Relaxed structures from a DFT study of these cases:
- an O vacancy with added 2 F near the interface of amorphous HfO2 on monolayer MoS2
- an O vacancy near the interface of amorphous HfO2 on monolayer MoS2

They can include metastable forms and reference structures, such as a clean host or a free molecule. Learned potentials proposed many of the starting structures, and made any amorphous part.

A periodic cell (F2H8Hf46Mo16O95S32), relaxed in r2SCAN+rVV10:
199
Lattice="12.6898 0 0 0 10.9897 0 0 0 19.6023" pbc="T T T"
S 10.889 7.082 1.449
S 12.501 9.874 1.45
S 1.377 1.615 1.507
S 4.53 1.624 1.514
S 7.698 1.618 1.492
S 10.901 1.624 1.514
S 6.122 4.349 1.509
S 9.309 4.332 1.514
S 12.476 4.343 1.493
S 2.959 4.363 1.52
S 1.378 7.104 1.47
S 4.53 7.125 1.514
S 7.7 7.096 1.474
S 2.972 9.875 1.48
S 6.121 9.885 1.51
S 9.306 9.885 1.463
Mo 9.293 0.703 3.039
Mo 9.298 6.191 3.026
Mo 12.478 6.191 3.027
Mo 1.384 8.937 3.02
Mo 7.713 8.937 3.02
Mo 10.909 8.93 2.984
Mo 2.952 0.7 3.07
Mo 6.123 0.709 3.071
Mo 12.481 0.688 3.056
Mo 1.369 3.448 3.066
Mo 4.542 3.448 3.075
Mo 7.712 3.443 3.06
Mo 10.895 3.446 3.079
Mo 2.954 6.201 3.057
Mo 6.125 6.195 3.05
Mo 4.542 8.952 3.054
S 9.322 9.82 4.529
S 1.357 1.616 4.613
S 4.532 1.614 4.635
S 7.713 1.614 4.62
S 10.866 1.588 4.62
S 2.959 4.382 4.625
S 6.133 4.374 4.619
S 9.298 4.377 4.618
S 12.479 4.385 4.618
S 1.363 7.117 4.598
S 4.545 7.119 4.613
S 7.721 7.119 4.587
S 10.882 7.116 4.556
S 2.95 9.846 4.608
S 12.489 9.816 4.557
S 6.141 9.851 4.616
H 8.975 10.12 6.678
F 2.284 0.467 7
H 9.018 3.421 7.199
O 11.852 10.669 7.219
O 12.038 2.569 7.329
F 2.817 2.776 7.251
H 6.336 5.421 7.391
H 10.981 7.234 7.363
O 11.936 7.37 7.43
O 1.659 8.955 7.381
O 9.113 10.781 7.366
O 6.817 6.259 7.509
Hf 10.684 1.177 7.552
O 1.533 4.849 7.699
O 3.733 6.54 7.653
O 5.392 3.867 7.847
O 8.922 2.782 7.926
O 5.311 1.122 8.155
Hf 12.616 9.205 8.226
Hf 3.615 4.672 8.268
O 4.028 9.966 8.294
Hf 0.921 2.971 8.374
O 11.006 4.893 8.427
Hf 3.326 0.978 8.547
Hf 3.075 8.164 8.519
O 7.56 8.925 8.481
Hf 6.714 2.607 8.667
Hf 0.049 5.835 8.671
Hf 5.944 10.137 8.869
O 1.106 1.221 9.239
O 7.487 0.594 9.292
Hf 7.208 6.965 9.268
O 1.288 7.37 9.254
O 10.456 0.685 9.443
O 10.676 8.776 9.413
Hf 9.086 9.999 9.414
O 9.143 6.398 9.455
O 5.361 8.023 9.539
O 3.073 3 9.608
O 7.49 4.41 9.59
Hf 9.607 4.36 9.706
O 0.544 4.171 9.933
O 0.476 9.759 10.127
O 3.677 5.414 10.195
O 3.117 0.3 10.449
O 5.969 2.494 10.502
O 12.183 6.509 10.579
O 11.116 3.141 10.661
O 3.06 8.325 10.702
O 5.699 10.561 10.774
O 8.413 8.483 10.869
O 8.545 2.599 10.987
Hf 10.208 7.312 10.976
Hf 1.112 0.515 11.124
O 6.445 6.148 11.111
Hf 4.576 6.973 11.205
Hf 0.834 8.063 11.182
Hf 10.295 1.502 11.343
O 8.874 10.867 11.335
Hf 7.097 0.997 11.414
O 10.232 5.297 11.441
Hf 2.983 3.872 11.506
Hf 6.825 4.108 11.587
Hf 12.187 4.628 11.73
Hf 3.955 10.131 11.867
O 1.507 5.216 12.03
O 1.746 2.237 12.111
O 11.628 8.322 12.146
O 12.016 0.68 12.2
O 4.897 4.079 12.341
O 1.902 10.101 12.395
O 5.188 8.544 12.467
Hf 8.243 9.231 12.777
O 6.861 2.339 13.047
O 9.285 7.336 13.006
O 1.524 7.768 13.006
O 4.427 0.508 13.142
O 8.193 4.598 13.052
O 3.761 6.44 13.066
O 7.067 10.786 13.148
O 9.788 1.626 13.317
O 12.263 3.486 13.424
O 12.159 6.073 13.62
O 9.92 9.775 13.571
O 2.816 3.901 13.725
Hf 1.816 5.98 13.976
Hf 11.051 7.883 14.082
Hf 11.167 0.288 14.156
Hf 1.313 2.508 14.155
O 6.028 5.866 14.187
Hf 8.525 2.939 14.315
Hf 4.998 7.64 14.29
Hf 5.878 0.804 14.446
Hf 8.053 6.217 14.404
O 7.169 8.24 14.381
Hf 1.581 9.359 14.364
Hf 4.666 4.368 14.472
O 1.696 0.446 14.644
O 12.242 9.521 14.578
O 3.543 9.02 14.797
O 9.989 6.091 15.147
O 4.804 2.416 15.172
Hf 11.562 4.704 15.181
O 0.943 4.491 15.321
O 12.443 1.667 15.369
O 3.463 5.788 15.441
O 1.346 7.452 15.354
O 10.178 3.194 15.49
O 7.798 4.459 15.526
O 7.515 1.701 15.555
O 5.698 10.242 15.687
O 10.178 0.463 15.834
O 9.931 8.634 15.889
O 2.254 2.498 16.112
O 5.23 7.729 16.321
O 11.99 6.479 16.398
O 7.843 6.867 16.48
O 5.283 4.441 16.612
Hf 7.063 8.82 16.573
O 1.641 9.59 16.622
Hf 1.266 0.629 16.709
Hf 3.891 9.429 16.817
Hf 11.22 2.012 17.058
Hf 4.225 2.356 17.12
Hf 10.179 7.038 17.117
O 11.835 4.014 17.167
Hf 0.828 7.653 17.235
O 8.068 10.44 17.178
O 3.334 0.439 17.297
Hf 1.224 3.9 17.291
Hf 7.192 5.005 17.341
O 12.07 0.04 17.426
Hf 3.802 5.916 17.431
Hf 10.256 10.108 17.379
Hf 7.738 1.47 17.525
O 1.631 5.845 17.832
O 3.062 7.838 17.782
O 5.796 1.49 17.95
O 11.628 8.386 17.933
O 0.54 2.13 18.014
O 3.245 3.917 18.041
O 7.82 3.364 18.142
O 5.643 9.3 18.141
O 9.74 1.192 18.213
O 9.165 5.588 18.222
O 8.989 8.435 18.279
O 5.656 6.066 18.503
H 9.54 4.799 18.631
H 5.845 10.136 18.585
H 5.803 6.907 18.955
H 8.851 8.219 19.207

A periodic cell (F2H8Hf46Mo16O95S32), relaxed in r2SCAN+rVV10:
199
Lattice="12.6898 0 0 0 10.9897 0 0 0 19.6023" pbc="T T T"
S 1.311 1.856 1.439
S 1.3 7.338 1.414
S 10.808 7.305 1.429
S 2.908 10.105 1.423
S 9.231 10.112 1.422
S 12.42 10.105 1.393
S 4.48 1.86 1.458
S 7.64 1.853 1.472
S 10.819 1.869 1.476
S 2.905 4.605 1.454
S 6.076 4.568 1.493
S 9.235 4.56 1.514
S 12.386 4.58 1.452
S 7.638 7.314 1.458
S 4.484 7.355 1.458
S 6.062 10.119 1.468
Mo 10.838 9.165 2.945
Mo 2.89 0.94 3.001
Mo 6.059 0.938 3.031
Mo 9.23 0.931 3.01
Mo 12.412 0.926 2.992
Mo 1.304 3.694 2.995
Mo 4.474 3.68 3.029
Mo 2.893 6.443 2.991
Mo 6.056 6.422 3.023
Mo 9.228 6.417 3.022
Mo 12.41 6.424 2.99
Mo 1.311 9.176 2.959
Mo 4.478 9.183 3.004
Mo 7.643 9.165 2.985
Mo 7.646 3.668 3.058
Mo 10.828 3.674 3.062
S 1.292 1.868 4.522
S 1.308 7.359 4.539
S 10.824 7.358 4.53
S 9.252 10.049 4.49
S 2.878 10.089 4.547
S 12.423 10.064 4.502
S 4.463 1.843 4.58
S 7.646 1.826 4.602
S 10.818 1.801 4.598
S 2.884 4.631 4.553
S 6.047 4.603 4.596
S 9.235 4.601 4.615
S 12.428 4.615 4.58
S 4.468 7.357 4.567
S 7.642 7.351 4.57
S 6.068 10.079 4.573
H 9.063 10.061 6.69
F 3.026 3.012 6.93
F 1.917 1.006 6.998
H 11.281 7.273 6.973
H 9.079 3.263 7.216
O 11.972 10.532 7.347
O 12.17 2.475 7.413
H 6.431 5.28 7.426
O 12.149 7.329 7.394
O 9.235 10.688 7.4
O 6.799 6.176 7.545
O 3.684 6.481 7.48
Hf 10.824 1.087 7.626
O 1.536 4.725 7.671
O 5.484 3.771 7.758
O 4.323 9.552 7.894
O 9.003 2.651 7.968
Hf 3.692 4.597 8.105
O 1.949 9.492 8.059
O 5.138 0.9 8.243
Hf 1.239 2.735 8.235
Hf 3.126 0.191 8.373
O 11 4.792 8.398
Hf 12.672 9.094 8.448
O 7.588 8.843 8.485
Hf 0.065 5.657 8.604
Hf 6.614 2.43 8.67
Hf 3.289 7.931 8.702
Hf 6 10.043 8.883
O 1.306 7.295 9.123
O 7.498 0.519 9.259
O 1.163 1.049 9.346
Hf 7.218 6.915 9.278
O 3.069 3.011 9.448
O 10.719 8.684 9.428
Hf 9.132 9.918 9.425
O 10.518 0.567 9.494
O 9.119 6.263 9.471
O 7.479 4.224 9.578
O 5.305 7.862 9.612
Hf 9.596 4.234 9.666
O 0.724 4.019 9.981
O 3.635 5.461 10.02
O 3.183 10.898 10.328
O 0.459 9.529 10.384
O 5.936 2.381 10.525
O 12.164 6.364 10.479
O 11.136 3.042 10.61
O 5.81 10.399 10.811
O 3.075 8.061 10.858
O 8.451 8.402 10.857
O 8.56 2.495 11.04
Hf 10.207 7.189 10.977
O 6.552 6.073 11.106
Hf 1.164 0.35 11.206
Hf 0.893 7.729 11.214
Hf 2.769 3.872 11.273
O 8.881 10.793 11.327
Hf 7.098 0.923 11.448
Hf 10.319 1.424 11.363
O 10.248 5.173 11.443
Hf 4.622 6.656 11.366
Hf 6.815 4.022 11.553
Hf 12.19 4.518 11.656
O 1.491 5.401 11.937
Hf 4.048 9.935 11.877
O 1.794 2.152 12.065
O 4.806 4.316 12.139
O 11.644 8.11 12.147
O 12.058 0.61 12.229
O 5.295 8.383 12.461
O 2.094 10.106 12.519
Hf 8.265 9.168 12.771
O 6.803 2.327 13.041
O 8.173 4.546 13.04
O 9.28 7.261 13.001
O 4.555 0.403 13.057
O 1.487 7.765 13.082
O 3.747 6.44 13.248
O 7.169 10.772 13.215
O 9.812 1.559 13.333
O 12.324 3.442 13.372
O 9.966 9.696 13.533
O 2.757 3.912 13.598
O 12.199 6.015 13.671
Hf 1.776 5.943 14.011
Hf 1.342 2.464 14.131
Hf 11.069 7.815 14.076
Hf 11.194 0.219 14.172
O 6.022 5.828 14.199
Hf 8.532 2.895 14.287
Hf 5.069 7.653 14.345
Hf 4.598 4.37 14.403
Hf 8.064 6.157 14.4
O 7.215 8.199 14.41
Hf 1.618 9.325 14.408
Hf 5.881 0.762 14.454
O 12.263 9.453 14.586
O 1.717 0.416 14.672
O 3.583 8.988 14.835
O 4.776 2.404 15.093
O 10.006 6.06 15.146
Hf 11.568 4.658 15.19
O 12.454 1.636 15.348
O 0.934 4.424 15.322
O 1.407 7.4 15.417
O 7.523 1.671 15.536
O 10.187 3.153 15.466
O 7.832 4.412 15.523
O 3.383 5.597 15.524
O 5.729 10.171 15.682
O 10.184 0.416 15.834
O 9.919 8.607 15.903
O 2.279 2.478 16.096
O 12.003 6.44 16.416
O 5.259 7.673 16.366
O 7.858 6.816 16.486
O 5.298 4.373 16.613
Hf 7.112 8.78 16.601
Hf 1.3 0.6 16.717
O 1.665 9.555 16.661
Hf 3.918 9.386 16.855
Hf 11.238 1.97 17.042
Hf 4.251 2.357 17.079
Hf 10.188 7.007 17.117
O 11.84 3.971 17.17
O 8.086 10.418 17.198
O 3.367 0.412 17.282
Hf 1.238 3.866 17.29
Hf 7.198 4.96 17.33
Hf 0.845 7.609 17.275
O 12.089 0.006 17.413
Hf 10.272 10.075 17.39
Hf 7.76 1.448 17.502
Hf 3.804 5.848 17.466
O 3.082 7.785 17.807
O 5.815 1.461 17.898
O 1.627 5.796 17.885
O 11.63 8.357 17.944
O 0.558 2.096 18.004
O 3.254 3.857 18.07
O 9.762 1.167 18.206
O 7.837 3.333 18.15
O 9.186 5.548 18.211
O 5.678 9.27 18.161
O 8.98 8.4 18.281
O 5.668 6.02 18.513
H 9.566 4.753 18.601
H 5.884 10.111 18.594
H 5.812 6.879 18.932
H 8.814 8.171 19.202

A periodic cell (F2H8Hf46Mo16O95S32), relaxed in r2SCAN+rVV10:
199
Lattice="12.6898 0 0 0 10.9897 0 0 0 19.6023" pbc="T T T"
S 1.541 1.703 1.432
S 12.62 4.434 1.433
S 1.538 7.18 1.432
S 11.037 7.16 1.413
S 3.141 9.95 1.425
S 9.465 9.959 1.415
S 12.66 9.952 1.393
S 4.698 1.711 1.474
S 7.85 1.7 1.46
S 11.048 1.706 1.454
S 6.285 4.429 1.492
S 9.457 4.41 1.483
S 3.14 4.46 1.478
S 4.695 7.2 1.492
S 7.849 7.166 1.46
S 6.294 9.965 1.47
Mo 11.071 9.017 2.938
Mo 3.11 0.784 3.008
Mo 6.281 0.786 3.036
Mo 9.454 0.78 2.992
Mo 12.641 0.777 2.988
Mo 1.526 3.544 2.987
Mo 4.701 3.527 3.047
Mo 7.87 3.52 3.036
Mo 11.051 3.523 3.03
Mo 3.114 6.284 3.03
Mo 6.28 6.27 3.038
Mo 9.453 6.265 2.999
Mo 12.633 6.271 2.983
Mo 1.543 9.021 2.966
Mo 4.713 9.028 3.007
Mo 7.878 9.017 2.988
S 1.509 1.736 4.518
S 11.042 7.203 4.509
S 3.123 9.917 4.53
S 9.494 9.907 4.49
S 12.654 9.919 4.508
S 4.678 1.686 4.596
S 7.877 1.683 4.585
S 11.033 1.662 4.571
S 6.288 4.444 4.602
S 9.464 4.448 4.586
S 3.102 4.45 4.589
S 12.64 4.457 4.563
S 1.516 7.206 4.555
S 4.698 7.206 4.592
S 7.881 7.199 4.568
S 6.302 9.929 4.578
F 2.078 0.301 6.502
H 8.97 10.04 6.688
H 11.29 7.381 6.882
H 8.988 3.322 7.182
O 11.835 10.556 7.292
F 2.718 2.433 7.388
O 12.051 2.479 7.445
H 6.234 5.36 7.407
O 12.118 7.428 7.378
O 9.087 10.712 7.367
O 6.666 6.221 7.54
Hf 10.684 1.109 7.57
O 3.573 6.464 7.617
O 1.47 4.677 7.666
O 5.265 3.775 7.793
O 8.914 2.709 7.934
O 4.226 9.626 7.86
Hf 3.013 0.32 8.217
O 5.07 0.966 8.221
O 1.847 9.502 8.159
Hf 3.519 4.595 8.272
O 10.909 4.888 8.356
Hf 12.582 9.19 8.444
Hf 0.953 2.847 8.523
O 7.484 8.886 8.487
Hf 12.672 5.748 8.586
Hf 6.508 2.482 8.665
Hf 3.199 8.025 8.716
Hf 5.895 10.11 8.861
O 7.413 0.582 9.25
O 1.092 0.982 9.206
O 1.24 7.31 9.168
Hf 7.126 6.948 9.267
O 10.619 8.741 9.427
Hf 9.024 9.964 9.414
O 10.415 0.621 9.455
O 9.028 6.326 9.454
O 7.396 4.282 9.556
Hf 9.519 4.294 9.634
O 5.232 7.953 9.622
O 2.858 3.133 9.679
O 0.444 4.161 9.953
O 3.642 5.47 10.157
O 3.104 10.972 10.282
O 0.346 9.599 10.406
O 5.855 2.436 10.527
O 12.068 6.444 10.476
O 11.031 3.097 10.62
O 2.997 8.152 10.848
O 5.732 10.46 10.796
O 8.354 8.45 10.862
O 8.476 2.548 11.032
Hf 10.115 7.252 10.969
O 6.463 6.112 11.113
Hf 1.137 0.399 11.168
Hf 0.79 7.812 11.211
Hf 10.243 1.459 11.348
O 8.801 10.839 11.319
Hf 7.024 0.968 11.441
O 10.145 5.236 11.424
Hf 4.574 6.823 11.359
Hf 2.869 3.934 11.503
Hf 6.779 4.057 11.564
Hf 12.081 4.596 11.704
Hf 3.966 10.048 11.846
O 1.419 5.356 11.986
O 1.719 2.199 12.1
O 11.995 0.664 12.201
O 11.552 8.161 12.156
O 4.818 4.217 12.296
O 5.201 8.49 12.503
O 2.006 10.169 12.509
Hf 8.181 9.208 12.778
O 4.473 0.498 13.046
O 6.771 2.344 13.048
O 9.196 7.304 13.011
O 8.111 4.585 13.056
O 1.423 7.799 13.072
O 3.68 6.465 13.2
O 7.078 10.8 13.205
O 9.742 1.601 13.321
O 12.225 3.475 13.398
O 9.884 9.743 13.533
O 2.713 3.929 13.706
O 12.108 6.048 13.659
Hf 1.714 5.988 14.026
Hf 10.982 7.858 14.081
Hf 11.12 0.264 14.155
Hf 1.253 2.491 14.153
O 5.95 5.883 14.229
Hf 8.462 2.925 14.298
Hf 7.986 6.199 14.412
Hf 4.974 7.688 14.365
O 7.13 8.24 14.423
Hf 1.536 9.368 14.406
Hf 5.812 0.794 14.455
Hf 4.572 4.394 14.481
O 12.185 9.496 14.577
O 1.644 0.448 14.69
O 3.486 9.011 14.863
O 4.713 2.416 15.14
Hf 11.491 4.691 15.2
O 9.927 6.087 15.154
O 0.861 4.474 15.34
O 12.378 1.666 15.364
O 1.301 7.444 15.411
O 7.45 1.7 15.546
O 10.112 3.182 15.483
O 7.74 4.44 15.527
O 3.345 5.712 15.519
O 5.639 10.207 15.68
O 10.121 0.445 15.828
O 9.848 8.634 15.896
O 2.191 2.503 16.121
O 11.921 6.471 16.425
O 5.183 7.717 16.388
O 7.783 6.846 16.493
O 5.218 4.411 16.619
Hf 7.027 8.812 16.609
Hf 1.211 0.63 16.738
O 1.575 9.587 16.67
Hf 3.833 9.423 16.875
Hf 11.157 2.002 17.055
Hf 4.163 2.367 17.107
Hf 10.103 7.038 17.121
O 11.76 4.004 17.181
O 8.01 10.452 17.184
O 3.276 0.442 17.316
Hf 1.155 3.898 17.308
Hf 7.133 4.988 17.342
Hf 0.756 7.646 17.276
O 12.006 0.039 17.431
Hf 10.19 10.107 17.386
Hf 7.681 1.476 17.513
Hf 3.727 5.893 17.476
O 3.001 7.823 17.826
O 5.738 1.485 17.922
O 1.551 5.835 17.88
O 11.542 8.391 17.946
O 0.472 2.128 18.027
O 3.174 3.898 18.068
O 9.681 1.192 18.209
O 7.77 3.359 18.156
O 9.103 5.583 18.227
O 5.591 9.339 18.166
O 8.883 8.434 18.269
O 5.6 6.016 18.518
H 9.487 4.797 18.634
H 5.792 10.197 18.571
H 5.749 6.841 18.999
H 8.717 8.207 19.191

A periodic cell (F2H8Hf46Mo16O95S32), relaxed in HSE06+D3(BJ):
199
Lattice="12.6898 0 0 0 10.9897 0 0 0 19.6023" pbc="T T T"
S 1.22 1.288 1.547
S 4.371 1.297 1.52
S 7.558 1.293 1.485
S 10.763 1.298 1.542
S 2.792 4.034 1.548
S 5.964 4.044 1.513
S 9.165 4.042 1.515
S 12.341 4.037 1.524
S 1.228 6.79 1.522
S 4.374 6.792 1.55
S 7.56 6.789 1.517
S 10.753 6.787 1.51
S 2.815 9.543 1.528
S 5.969 9.524 1.534
S 9.159 9.543 1.54
S 12.345 9.557 1.519
Mo 5.973 0.376 3.038
Mo 9.139 0.388 3.037
Mo 7.562 3.124 3.03
Mo 9.153 5.88 3.043
Mo 10.765 8.618 3.044
Mo 2.806 0.376 3.077
Mo 12.334 0.372 3.091
Mo 1.22 3.119 3.088
Mo 4.392 3.125 3.065
Mo 10.743 3.14 3.061
Mo 2.802 5.869 3.073
Mo 5.98 5.871 3.061
Mo 12.333 5.874 3.055
Mo 1.229 8.619 3.057
Mo 4.391 8.621 3.077
Mo 7.559 8.614 3.056
S 1.229 1.284 4.625
S 4.405 1.291 4.597
S 7.547 1.289 4.555
S 10.696 1.302 4.583
S 2.814 4.044 4.614
S 5.991 4.035 4.587
S 9.14 4.052 4.578
S 12.321 4.061 4.601
S 1.223 6.788 4.601
S 4.395 6.782 4.612
S 7.572 6.789 4.587
S 10.739 6.79 4.582
S 2.805 9.528 4.611
S 5.985 9.544 4.603
S 9.162 9.524 4.553
S 12.342 9.517 4.59
H 9.104 9.973 6.739
H 8.273 3.216 6.817
F 12.171 2.199 6.915
H 11.558 7.414 6.873
O 11.563 10.737 7.153
F 2.856 2.424 7.254
O 8.037 2.41 7.289
H 6.019 5.473 7.378
O 6.593 6.258 7.434
O 12.348 7.65 7.367
O 8.91 10.678 7.365
Hf 10.286 1.233 7.463
O 1.217 4.44 7.647
O 5.067 4.029 7.846
O 4.159 9.918 7.881
O 1.772 10.134 7.96
O 2.743 6.493 8.065
O 5.104 1.126 8.25
O 10.392 3.032 8.325
Hf 2.995 0.773 8.431
Hf 12.505 9.564 8.368
Hf 6.362 2.692 8.513
Hf 3.194 4.392 8.47
O 11.493 5.166 8.644
O 7.489 8.871 8.602
Hf 12.546 3.268 8.672
Hf 0.534 6.16 8.69
Hf 3.081 8.377 8.672
Hf 5.915 10.171 8.803
O 0.979 1.596 9.226
Hf 7.175 6.866 9.172
O 1.138 8.061 9.245
O 7.436 0.549 9.309
O 10.38 0.661 9.398
O 7.545 4.485 9.445
O 9.162 6.469 9.372
O 5.157 7.968 9.402
O 10.707 8.832 9.38
Hf 9.043 10.012 9.464
Hf 9.697 4.455 9.628
O 3.278 2.949 9.833
O 0.954 4.491 10.037
O 3.014 0.24 10.341
O 3.679 5.433 10.295
O 0.207 10.134 10.3
O 6.101 2.578 10.497
O 11.553 3.159 10.615
O 12.446 6.713 10.648
O 3.056 8.419 10.744
O 5.595 10.57 10.707
O 8.818 2.922 10.941
Hf 10.324 7.37 10.911
O 8.568 8.563 10.929
O 6.453 6.211 11.03
Hf 1.097 0.803 11.098
Hf 4.571 7.002 11.208
O 8.88 0.022 11.347
Hf 7.014 0.968 11.342
Hf 10.34 1.631 11.268
O 10.414 5.368 11.332
Hf 0.797 8.448 11.288
Hf 6.956 4.165 11.522
Hf 3.127 3.929 11.622
Hf 12.412 4.815 11.736
Hf 3.927 10.235 11.897
O 12.049 0.875 12.226
O 1.825 2.357 12.211
O 1.647 5.277 12.228
O 11.598 8.471 12.15
O 5.07 4.169 12.411
O 5.154 8.638 12.436
O 1.86 10.26 12.386
Hf 8.353 9.335 12.8
O 4.531 0.702 13.011
O 7.035 2.37 12.951
O 8.246 4.727 13.037
O 9.365 7.424 13.03
O 1.578 7.918 13.036
O 3.845 6.533 13.115
O 7.03 10.79 13.075
O 9.861 1.756 13.253
O 12.354 3.653 13.457
O 9.978 9.924 13.611
O 12.223 6.231 13.652
O 2.969 3.968 13.825
Hf 1.925 6.138 14.043
Hf 11.236 0.448 14.129
Hf 11.104 8.005 14.097
Hf 1.391 2.663 14.21
O 6.108 6.036 14.22
Hf 8.617 3.054 14.264
Hf 5.077 7.789 14.284
Hf 5.961 0.931 14.39
Hf 8.132 6.332 14.414
O 7.247 8.366 14.382
Hf 1.627 9.506 14.401
Hf 4.784 4.505 14.512
O 12.3 9.67 14.544
O 1.788 0.577 14.691
O 3.606 9.166 14.779
O 4.911 2.52 15.188
Hf 11.649 4.83 15.177
O 10.069 6.213 15.183
O 12.525 1.789 15.386
O 1.038 4.624 15.354
O 1.386 7.611 15.391
O 7.593 1.81 15.491
O 10.256 3.315 15.456
O 7.857 4.567 15.507
O 3.555 5.933 15.487
O 5.768 10.381 15.633
O 10.256 0.607 15.824
O 10.055 8.738 15.889
O 2.328 2.618 16.165
O 5.296 7.898 16.325
O 12.072 6.567 16.468
O 7.91 6.996 16.487
O 5.36 4.555 16.634
Hf 7.113 8.955 16.557
Hf 1.343 0.759 16.742
O 1.71 9.719 16.651
Hf 3.95 9.553 16.816
Hf 11.291 2.129 17.052
Hf 4.308 2.468 17.126
Hf 10.265 7.153 17.143
O 8.15 10.56 17.129
O 11.909 4.112 17.161
O 3.409 0.562 17.322
Hf 1.294 4.021 17.325
Hf 7.28 5.12 17.33
Hf 0.896 7.767 17.272
Hf 10.333 10.233 17.343
O 12.135 0.17 17.439
Hf 7.82 1.587 17.469
Hf 3.872 6.03 17.469
O 3.137 7.961 17.797
O 5.888 1.59 17.94
O 1.715 5.962 17.875
O 0.609 2.252 18.044
O 11.707 8.502 17.957
O 7.893 3.469 18.113
O 3.329 4.037 18.059
O 5.701 9.545 18.106
O 9.795 1.31 18.195
O 9.235 5.697 18.24
O 9.077 8.572 18.259
H 5.872 10.442 18.424
O 5.747 6.165 18.509
H 9.602 4.9 18.63
H 5.923 6.949 19.033
H 8.981 8.503 19.21
